First-principles data

C₁₀H₁₀Br₂N₂O₃ (#2) | r2SCAN+rVV10 | elastic constant (C44) 5.8 GPa | elastic constant (C55) 8.8 GPa | elastic constant (C66) 4.3 GPa | elastic constant (C14) -4.0 GPa | elastic constant (C15) -9.2 GPa | elastic constant (C16) 0.0 GPa
LaRhIn₃ (#62) | DFT (r2SCAN) | volume 24.0 Å³/atom